Simulation summary

compound, space group, system, functional, result, experiment
Cd3ZnSe4, "Pm, monoclinic", "uniaxial ε_[100] = +2.4%, ε_⊥ = 0", PBEsol+D3(BJ), theoretical lowest direct bandgap 0.425 eV, -
trigonal Te, P3121, +3% shear strain between [1-100] and [0001], optB88-vdW, lowest Γ-point phonon frequency excluding acoustic modes (imaginary reported as negative) 59.64 cm⁻¹, -
PNbS4, "P-6m2, hexagonal", -, optB88-vdW, density of states within about 0.2 eV of the Fermi energy 0.623 states/eV per atom, -
Sn2SeTe3, "P3m1, trigonal", -, LDA, density of states within about 0.2 eV of the Fermi energy 0.547 states/eV per atom, -
MgCdGe2O4, "P4mm, tetragonal", -, LDA, atomic volume 12.1 A^3/atom, -
CdBe3S3Se, "P3m1, trigonal", -, PBEsol, atomic volume 17.2 A^3/atom, -
orthorhombic tantalum(V) nitride, -, biaxially strained by -2% in the (001) plane, RPBE, theoretical energy band gap 1.08 eV, -
manganese (Mn), "Fm-3m, cubic", -, PBE, second-order elastic constant C44 179.9 GPa; Voigt-Reuss-Hill Poisson ratio ν_VRH 0.299; v_L (polycrystal) 7.332 km/s; polycrystalline shear wave velocity 3.926 km/s; θ_D from the mean sound velocity 591.7 K, "Mn (A12, I-43m): longitudinal speed of sound = 5560 m/s, transverse speed of sound = 3280 m/s; Mn (I-43m): Debye temperature = 400 K (moderate-temperature value); Mn (cubic): Poisson's ratio = 0.24"
orthorhombic GeS, Pnma, -, rVV10, bulk modulus 31 GPa, bulk modulus = 40.7 GPa (alpha-SnS type)
Pt3Fe, "P4/mmm, tetragonal", -, r2SCAN, density of states within about 0.4 eV of the Fermi energy 0.718 states/eV per atom; largest local magnetic moment (spin contribution) 3.632 Bohr magnetons, "Pt3Fe (Cu3Au type, Pm-3m): ordered moment = 3.3 μB (for Fe, 0 K, saturation moment)"
Ca2Pb3Ga3, "P-4m2, tetragonal", -, PET-MAD-S 1.6 (machine-learned potential), atomic volume 25.3 A^3/atom, -
Ba2ScNbO6, "Pmm2, orthorhombic", -, GW (G₀W₀@PBE), theoretical energy band gap 2.74 eV, -
GeInSbTe4, -, 2D form, PBE, ΔE_f -0.15 eV atom⁻¹, -
InAlBi2, "P3m1, trigonal", lattice fixed to that of InAlSb2, PBEsol, theoretical energy band gap 0.00 eV, -
TaVO5, Pm, -, LDA, theoretical energy band gap 0.75 eV, -
Nb7CrN8, "P-3m1, trigonal", -, SevenNet-l3i5 (machine-learned potential), shear modulus (VRH average) 128.8 GPa; modulus of elasticity (Hill average) 332.1 GPa; Voigt-Reuss-Hill Poisson ratio ν_VRH 0.289; v_L (polycrystal) 7.480 km/s; polycrystalline shear wave velocity 4.072 km/s; θ_D from the mean sound velocity 610.2 K, -